With PET-OMat-S (machine-learned potential), we obtain for a neutral missing gallium atom (VGa) in ScGa2Al3N6 (space group No. 12) (36-atom cell, chemical potentials of the pure elements) an energy of formation of 4.30 eV.
Calculations on a 2D sheet of HfTe2 (space group No. 164) (2 layers thick) with optB88-vdW yield an E_vac − EF of 4.96 eV.
Calculations on Cu3Zn2 (space group No. 71) with DFT-PBE yield a DOS within ~0.2 eV of EF of 0.280 states/eV per atom.
Calculations on the (110) surface of MnCo3 (space group P4/mmm) (5.9 Å film) with PET-OMat-S (machine-learned potential) yield a surface energy of 2.27 J/m^2.
With hybrid DFT (HSE06), we obtain for YSc2InN4 (space group I4/mmm) a theoretical minimum vertical band gap of 1.757 eV.
Calculations on AlIn7P3As2Sb3 (space group No. 6) with DFT-PBEsol yield an E_f of -0.14 eV per atom.
Calculations on a (111) slab of LaB6 (space group No. 221) (film 4.8 angstroms in thickness) with PW91 (remark: doubtful: it includes the strain energy of another functional's geometry) yield a surface energy of 1.61 J/m^2.
Calculations on Cl substituting for Se (3-fold site) in BiSbSeTe2 (space group Cm) (1 in 6) with PBE+D3(BJ) (remark: doubtful) yield a ΔE_sub of -0.34 eV.